Computed values

an O vacancy with added H near the interface of amorphous SiO2 on amorphous InGaZnO4 (6.3 Å into the amorphous InGaZnO4 from interface 2) was studied in DFT-r2SCAN (remark: one site in one model; the passivant doesn't stay bonded at the defect; this method missed its lab check), where its relaxed O-H bond length, charge +3 equals 0.968 angstrom, its ω$_{e}$ of the O-H stretch, charge state +3 equals 3700 cm-1, its anharmonic O–H stretching frequency, charge state +3 equals 3516 cm-1, its harmonic O-D bond-stretching wavenumber, charge state q = +3 equals 2694 cm-1 and its ν$_{anh}$(O-D), charge +3 equals 2596 cm-1.